DFT results

## hexagonal Mg(0001) deposited on orthorhombic FeAl6(111), fit 2
r2SCAN+rVV10 results
interfacial work of separation: 1.46 J m⁻²
shortest nearest-neighbor distance across the interface: 2.68 angstrom
CPD: -0.514 eV

## tetragonal Bi2O2Se(101) deposited on monoclinic Gd3BiO3(001)
r2SCAN+rVV10 results
interfacial work of separation: 1.97 J m⁻²
shortest nearest-neighbor distance across the interface: 2.25 angstrom
interface dipole: 0.593 eV

## Fm-3m Cu(100) on Fm-3m PaAs(100)
r2SCAN+rVV10 results
interfacial work of separation: 2.38 J m⁻²
shortest nearest-neighbor distance across the interface: 2.53 angstrom
CPD: 1.34 eV

## Fm-3m Rh(111) on Pm-3m NbRh3(111)
r2SCAN+rVV10 results
interfacial work of separation: 5.40 J m⁻²
shortest nearest-neighbor distance across the interface: 2.68 angstrom
CPD: 0.113 eV

## cubic CaSe(100) deposited on orthorhombic Sr2Nb2O7(010)
r2SCAN+rVV10 results
interfacial work of separation: 0.515 J m⁻²
shortest nearest-neighbor distance across the interface: 2.41 angstrom
interface dipole: 0.247 eV

## P4/mmm NbIr(110) on Pm-3m BaZrO3(110)
r2SCAN+rVV10 results
remark: this method failed a lab check: work of separation
interfacial work of separation: 1.95 J m⁻²

## rhombohedral Sb(0001) deposited on monoclinic NbSb2(20-1)
r2SCAN+rVV10 results
interfacial work of separation: 0.566 J m⁻²
shortest nearest-neighbor distance across the interface: 2.99 angstrom
CPD: -0.789 eV

## R-3m Sr3V2O8(01-12) on Fm-3m Mg2Si(110)
r2SCAN+rVV10 results
interfacial work of separation: 0.889 J m⁻²
shortest nearest-neighbor distance across the interface: 2.00 angstrom
interface dipole: -1.60 eV